YAlGe (space group I4/mmm), neutral V_Y, 30-atom simulation cell / HSE06 / electronic density of states near the Fermi level (within about 0.4 eV): 0.321 states/eV per atom
thallium(I) bromide (space group Cmcm), neutral V_Br, Br-rich environment, 24 atoms per supercell / r2SCAN+rVV10 / ΔE_f: 3.4 eV
PtTe5 (space group Cmmm), (100) surface, 8.2 Å film / r2SCAN / average nearest-neighbor distance ⟨d_NN⟩: 2.756 angstrom / film thickness measured between the outermost atomic centers: 6.816 angstrom / minimum atomic pair distance r_min: 2.546 angstrom
InGaAl4Sb6 (space group P1), neutral V_Al (site 4 of 4), 24-atom simulation cell / HSE06 / calculated width of the largest electronic gap close to E_F: 0.721 eV / calculated energy gap between occupied and unoccupied states: 0.000 eV
NbFe2 (space group Fd-3m), Mo_Fe, site fraction 1/16 / TM / electronic density of states near the Fermi level (within about 0.4 eV): 1.165 states/eV per atom / spin polarization ratio near the Fermi energy: -3.72 % / total spin moment per cell: 17.84 μ_B / maximum site-projected spin moment: 1.493 μ_B
Ru4CuAl5 (space group P4/m) / r2SCAN / formation enthalpy: -0.7 eV per atom
PbSnS2(010) surface (space group C2/m), 16.4 Å thick film / PBEsol (remark: doubtful: the cells may differ in a second way, such as a distortion that only some of them made, so their differences needn't come from the stated change) / surface energy σ: 0.4 J/m2
Y5Sc4Rh4(101) surface (space group I4/m), 3.9 Å thick film / HSE06 / E_vac − E_F: 2.9 eV
Nb2SiSTe (space group P3m1) / r2SCAN+D3(BJ) / electronic density of states near the Fermi level (within about 0.4 eV): 0.354 states/eV per atom
BaYAuTe3 (space group Cmcm) / PBEsol / formation enthalpy: -1.3 eV per atom
BaWN3(010) surface (space group C2/m), 5.8 Å thick film / vdW-DF-cx / calculated band gap E_g: 0.8 eV
PtCu8(001) surface (space group I4/mmm), 3.6 Å thick film / HSE06 / calculated band gap E_g: 0.0 eV
Ag4In5 (space group C2/m), Pb substituting for In (10-fold site), 1 in 15 / SCAN+rVV10 / electronic density of states near the Fermi level (within about 0.4 eV): 0.304 states/eV per atom
FeGa4 (space group Im-3m) / r2SCAN / electronic density of states near the Fermi level (within about 0.4 eV): 0.289 states/eV per atom / spin polarization ratio near the Fermi energy: 56.79 % / maximum site-projected spin moment: 1.888 μ_B
Ir2CoPt (space group R3m) / HSE06 / magnetization M: 0.6 μB per atom
La2Pd3AuSb4 (space group C222), As_Sb (site 2 of 3), site fraction 1/12 / SG4 / energy of substitution: -0.1 eV